Task: estimate the r²SCAN+rVV10 result for a bilayer of α-In2Se3-type Al2Te3 (fourfold side up) on α-In2Se3-type Al2Te3 (fourfold side down) sliding from AbBcA BcAaB to AbBcA CaBbC stacking (sites lettered from the bottom, anions in capitals) (remark: not checked against measurements; a change to the β form may be easier than sliding).
Answer: sliding barrier (out of AbBcA BcAaB stacking) 23.59 meV per unit cell, sliding barrier per area (out of AbBcA BcAaB stacking) 1.633 meV/Å² and sliding barrier (out of AbBcA CaBbC stacking) 13.32 meV per unit cell

Task: estimate the optB86b-vdW result for MoSSe bilayer undergoing AbA BcB → AbA CaC interlayer sliding, layers S-Mo-Se (lower) and Se-Mo-S (upper) counted from the bottom (under a vertical pressure of 2 GPa, sites lettered from the bottom, anions in capitals) (remark: not checked against measurements; sensitive to the choice of valence shells).
Answer: energy barrier to lateral sliding of the layers 26.91 meV per unit cell, lateral sliding barrier divided by the in-plane cell area 2.987 meV/Å^2 and max. interlayer shear stress 809 MPa

Q: What does rev-vdW-DF2 give for a parallel bilayer of GaSe sliding from AbbA BccB to AbbA CaaC stacking (under a vertical pressure of 4 GPa, sites lettered from the bottom, anions in capitals) (remark: not checked against measurements; sensitive to the choice of valence shells)?
A: The energy barrier to lateral sliding of the layers is 49.79 meV per unit cell, the lateral sliding barrier divided by the in-plane cell area is 4.018 meV/Å^2 and the max. interlayer shear stress is 918 MPa.